Simulation summary

1. AuAt (space group F4̄3m): derived from Boltzmann transport at a constant relaxation time (r2SCAN's bands fitted to HSE06's, with spin-orbit coupling), and from Boltzmann transport with scattering in proportion to the density of states (r2SCAN's bands fitted to HSE06's, with spin-orbit coupling) two-model consensus thermoelectric power at 300 K with no doping -4 uV/K
2. Ba₃GeO (space group Pm3̄m), temperature: 300, bands: hse06: derived from Boltzmann transport at a constant relaxation time (r2SCAN's bands fitted to HSE06's, with spin-orbit coupling), and from Boltzmann transport with scattering in proportion to the density of states (r2SCAN's bands fitted to HSE06's, with spin-orbit coupling) two-model consensus thermoelectric power at 300 K with no doping 0.0 uV/K
3. BiCuTe₂ (space group R3m), temperature: 300, bands: hse06: derived from Boltzmann transport at a constant relaxation time (r2SCAN's bands fitted to HSE06's, with spin-orbit coupling), and from Boltzmann transport with scattering in proportion to the density of states (r2SCAN's bands fitted to HSE06's, with spin-orbit coupling) two-model consensus thermoelectric power at 300 K with no doping -60 uV/K
4. Ba₃PbO (space group P6₃/mmc), temperature: 300, bands: hse06: derived from Boltzmann transport at a constant relaxation time (r2SCAN's bands fitted to HSE06's, with spin-orbit coupling), and from Boltzmann transport with scattering in proportion to the density of states (r2SCAN's bands fitted to HSE06's, with spin-orbit coupling) two-model consensus thermoelectric power at 300 K with no doping 0.0 uV/K
5. LaScNi2Bi2 (space group P-4m2), temperature: 300, bands: hse06: derived from Boltzmann transport at a constant relaxation time (r2SCAN's bands fitted to HSE06's, with spin-orbit coupling), and from Boltzmann transport with scattering in proportion to the density of states (r2SCAN's bands fitted to HSE06's, with spin-orbit coupling) two-model consensus thermoelectric power at 300 K with no doping 32 uV/K
6. La2BiO2 (space group Ibam), temperature: 300, bands: hse06: derived from Boltzmann transport at a constant relaxation time (r2SCAN's bands fitted to HSE06's, with spin-orbit coupling), and from Boltzmann transport with scattering in proportion to the density of states (r2SCAN's bands fitted to HSE06's, with spin-orbit coupling) two-model consensus thermoelectric power at 300 K with no doping 0.0 uV/K
7. NiHf2S4 (space group C2/m): derived from Boltzmann transport at a constant relaxation time (r2SCAN's bands fitted to HSE06's, with spin-orbit coupling), and from Boltzmann transport with scattering in proportion to the density of states (r2SCAN's bands fitted to HSE06's, with spin-orbit coupling) two-model consensus thermoelectric power at 300 K with no doping 0.0 uV/K
8. GeAs₃ (space group R3̄m), temperature: 300, bands: hse06: derived from Boltzmann transport at a constant relaxation time (r2SCAN's bands fitted to HSE06's, with spin-orbit coupling), and from Boltzmann transport with scattering in proportion to the density of states (r2SCAN's bands fitted to HSE06's, with spin-orbit coupling) two-model consensus thermoelectric power at 300 K with no doping 0.0 uV/K
9. HfSe (space group P6̄m2): derived from Boltzmann transport at a constant relaxation time (r2SCAN's bands fitted to HSE06's, with spin-orbit coupling), and from Boltzmann transport with scattering in proportion to the density of states (r2SCAN's bands fitted to HSE06's, with spin-orbit coupling) two-model consensus thermoelectric power at 300 K with no doping 12 uV/K
10. BiTe (space group P-3m1): derived from Boltzmann transport at a constant relaxation time (r2SCAN's bands fitted to HSE06's, with spin-orbit coupling), and from Boltzmann transport with scattering in proportion to the density of states (r2SCAN's bands fitted to HSE06's, with spin-orbit coupling) two-model consensus thermoelectric power at 300 K with no doping 20 uV/K
11. Sc2SeS (space group R3m): derived from Boltzmann transport at a constant relaxation time (r2SCAN's bands fitted to HSE06's, with spin-orbit coupling), and from Boltzmann transport with scattering in proportion to the density of states (r2SCAN's bands fitted to HSE06's, with spin-orbit coupling) two-model consensus thermoelectric power at 300 K with no doping -7 uV/K